Simulation summary

PbSnS₂ (lead tin sulfide), (101̄0) slab, about 8 Å thick ({211} on the underlying cubic axes), with Hg for the outermost Pb / N12-SX / E_vac − E_VBM: 4.67 eV
PdN₂O₆, v_O⁰ center (site 1 of 3) in a sheet, 36-atom cell / LDA (remark: doubtful) / E_vac − E_VBM: 7.28 eV
zinc oxide (ZnO) (No. 87), (110) face, 5.8 Å film / r2SCAN / E_vac − E_VBM: 5.95 eV; vs expt.: ZnO (P63mc): ionisation energy 7.3 eV (n-type, photoelectric emission)
MgBeZn₂O₄ (magnesium beryllium zinc oxide) (No. 121), (100) face, 8.8 Å film / BEEF-vdW / E_vac − E_VBM: 6.42 eV